r2SCAN+rVV10 run on hydroxylated (0001) slab of hexagonal La₂O₃ (OH coverage: 10.0 nm⁻²), F atom (bonded to La of the surface; accepting 3 H bonds from O) of reacted HF (split into F (on La) and H (on O)), coverage 0.83 per nm² (remark: one of several forms of this termination; the surface is metastable, as it has a lower form; other products may be lower) finished: bond length F-La (to the surface) = 2.48 Å, shortest hydrogen-bond length from H to its acceptor (accepted from O) = 1.57 Å, height above the adsorbate-free surface's top heavy atom = 0.7 Å